Formula	Symmetry	Case	Theory	Remark	Result
tetragonal WPO5	P4/nmm	-	vdW-DF-cx	doubtful	density of states within about 0.4 eV of the Fermi level 0.369 states/eV per atom
trigonal AuGa3In2Sb6	P3m1	-	PBE+D3(BJ)	-	density of states within about 0.4 eV of the Fermi level 0.272 states/eV per atom
trigonal Sn2Nb2S3Se5	P3m1	-	PBE+D3(BJ)	doubtful	density of states within about 0.4 eV of the Fermi level 0.523 states/eV per atom
rhombohedral Ti2Si4C5	R-3m	on the lattice of Zr2Si4C5	rVV10	-	density of states within about 0.4 eV of the Fermi level 0.284 states/eV per atom
W2GeSi3	I41md	+1% uniaxial strain along [001]	DFT (PBEsol)	-	density of states within about 0.4 eV of the Fermi level 0.165 states/eV per atom
monoclinic AlIn2N2Sb	Pm	-	DFT (PBE)	-	density of states within about 0.4 eV of the Fermi level 0.264 states/eV per atom
HfCo6Ge4Si2	P-6m2	-	vdW-DF-cx	-	density of states within about 0.4 eV of the Fermi level 0.698 states/eV per atom
orthorhombic Ni2FeCr	Pmmm	-0.8% biaxial strain in the (001) plane	DFT (PBE)	-	density of states within about 0.4 eV of the Fermi level 1.061 states/eV per atom; largest spin moment on one atom 2.510 μB; energy relative to the unstrained cell 2.125 meV/atom; mean in-plane stress, positive in tension -3.328 GPa
orthorhombic NbZrHf2O8	Pmm2	-	r2SCAN meta-GGA	doubtful	density of states within about 0.4 eV of the Fermi level 0.254 states/eV per atom
monoclinic Sn4GeSi7	Cm	-2% uniaxial strain along [010]	DFT (PBEsol)	-	density of states within about 0.4 eV of the Fermi level 0.176 states/eV per atom; energy relative to the unstrained cell 2.013 meV/atom; uniaxial stress, positive in tension -1.293 GPa
PdSe2	Pa-3	-3% uniaxial strain along [111]	PBEsol+SOC	-	density of states within about 0.4 eV of the Fermi level 0.560 states/eV per atom
monoclinic VTiO4	Pc	+0.75% biaxial strain in the (001) plane	DFT (PBE)	-	density of states within about 0.4 eV of the Fermi level 0.340 states/eV per atom; spin polarisation near the Fermi level 89.83 %; largest spin moment on one atom 0.969 μB; energy relative to the unstrained cell 0.867 meV/atom; mean in-plane stress, positive in tension 2.189 GPa